First-principles data

GaAs, V_As center, net spin 1 μB at charge 0 and 0 μB at charge -1 by r²SCAN + one-dimensional multiphonon theory with HSE06 coupling (remark: one charge is never the lowest (negative U); one vibration describes it poorly; from an extrapolated curve; other routes probably dominate; near or past the s-wave limit, so it only shows fast capture; such values missed their lab check badly, and real capture can be far faster) → hole capture cross-section σp at 300 K via direct multiphonon emission, defect charge q = -1 before capture 1.2e-13 cm²